Computed values

- Mn4AlZn3 (Im-3m): DFT-PBEsol magnetocrystalline anisotropy energy (positive for an easy axis) 0.000 meV per atom, volumetric magnetocrystalline anisotropy Kmc (positive for easy axis, negative for easy plane) 0.000 MJ/m³, orbital magnetic moment of the most magnetic element 0.017 μB, excess enthalpy over a mechanical mixture of Pm-3m MnAl and Pm-3m MnZn 9.972 meV per atom, Poisson's ratio νH in the Hill approximation 0.325
- ScRuNiSi2 (I-4m2), (100) surface, 7.7 Å film: optPBE-vdW electronic DOS in a window of about ±0.2 eV centered on the Fermi energy 0.595 states/eV per atom
- GdNiZn (P31m): PBEsol+DMFT maximum dynamically screened moment of a d shell in the paramagnetic state 0.046 μB, maximum equal-time d-shell moment 0.981 μB
- (100)-oriented Rb2PdP2 surface (Cmcm), 6.5 Å film: DFT-HSE06 E_vac − E_CBM 0.7 eV